| crystal | space group | theory | result |
|---|---|---|---|
| As3Cu2Ge2P | C2 | DFT (r2SCAN) | elastic stiffness C11 103 GPa; elastic stiffness C12 71.4 GPa; elastic stiffness C13 63.8 GPa; elastic stiffness C22 101 GPa; elastic stiffness C23 73.5 GPa; elastic stiffness C33 96.2 GPa |
| BiGa2RuO8 | Cmmm | DFT (r2SCAN) | elastic stiffness C44 99.8 GPa; elastic stiffness C55 78.5 GPa; elastic stiffness C66 43.2 GPa |
| Rh2SbSr2 | C2/c | DFT (r2SCAN) | elastic stiffness C11 113 GPa; elastic stiffness C12 45.1 GPa; elastic stiffness C13 59.5 GPa; elastic stiffness C22 94.7 GPa; elastic stiffness C23 47.1 GPa; elastic stiffness C33 121 GPa |
| NdRuSi2 | P21/m | DFT (r2SCAN) | elastic stiffness C11 248 GPa; elastic stiffness C12 107 GPa; elastic stiffness C13 73.0 GPa; elastic stiffness C22 181 GPa; elastic stiffness C23 85.8 GPa; elastic stiffness C33 247 GPa |
| GaLa3O | C2/m | r2SCAN+rVV10 | elastic stiffness C44 28.7 GPa; elastic stiffness C55 18.2 GPa; elastic stiffness C66 29.0 GPa; elastic stiffness C15 -8.2 GPa; elastic stiffness C25 1.2 GPa; elastic stiffness C35 -4.6 GPa |
| SrMgSi | Pnma | DFT (r2SCAN) | elastic stiffness C44 49.4 GPa; elastic stiffness C55 33.2 GPa; elastic stiffness C66 42.4 GPa |
| EuFMoO4 | P21/c | DFT (r2SCAN) | elastic stiffness C46 3.8 GPa |
| C2S2ScY3 | P3m1 | DFT (r2SCAN) | elastic stiffness C11 219 GPa; elastic stiffness C12 67.9 GPa; elastic stiffness C13 53.9 GPa; elastic stiffness C33 248 GPa; elastic stiffness C44 76.5 GPa; elastic stiffness C14 6.4 GPa |
| F6GeZr | P2/c | r2SCAN+rVV10 | elastic stiffness C44 3.7 GPa; elastic stiffness C55 38.7 GPa; elastic stiffness C66 27.3 GPa; elastic stiffness C15 -12.9 GPa; elastic stiffness C25 -4.4 GPa; elastic stiffness C35 -14.4 GPa |
| Pt3S8Te | R-3m | r2SCAN+rVV10 | elastic stiffness C11 135 GPa; elastic stiffness C12 43.2 GPa; elastic stiffness C13 15.2 GPa; elastic stiffness C33 33.1 GPa; elastic stiffness C44 8.1 GPa; elastic stiffness C14 2.5 GPa |
| Ag2LaMg10 | Fmmm | DFT (r2SCAN) | elastic stiffness C11 86.0 GPa; elastic stiffness C12 28.3 GPa; elastic stiffness C13 24.7 GPa; elastic stiffness C22 80.5 GPa; elastic stiffness C23 33.5 GPa; elastic stiffness C33 80.4 GPa |
| dehydrated natrolite (Al2Na2O10Si3) | C2 | DFT (r2SCAN) | elastic stiffness C46 3.9 GPa |
| Y4BiPTe2 | P2/m | r2SCAN+rVV10 | elastic stiffness C44 59.0 GPa; elastic stiffness C55 54.2 GPa; elastic stiffness C66 43.8 GPa; elastic stiffness C15 -18.5 GPa; elastic stiffness C25 19.8 GPa; elastic stiffness C35 -1.4 GPa |
| C30H24CoN8O10 | P-1 | r2SCAN+rVV10 | elastic stiffness C11 47.4 GPa; elastic stiffness C12 40.5 GPa; elastic stiffness C13 26.5 GPa; elastic stiffness C22 81.6 GPa; elastic stiffness C23 25.3 GPa; elastic stiffness C33 38.3 GPa |
| Bi2ILuO4 | P4/mmm | DFT (r2SCAN) | elastic stiffness C11 171 GPa; elastic stiffness C12 86.5 GPa; elastic stiffness C13 34.2 GPa; elastic stiffness C33 87.5 GPa; elastic stiffness C44 28.8 GPa; elastic stiffness C66 86.3 GPa |
| C10H15Cl | P-1 | r2SCAN+rVV10 | elastic stiffness C24 1.1 GPa; elastic stiffness C25 -0.3 GPa; elastic stiffness C26 -0.2 GPa; elastic stiffness C34 -1.5 GPa; elastic stiffness C35 1.3 GPa; elastic stiffness C36 -0.7 GPa |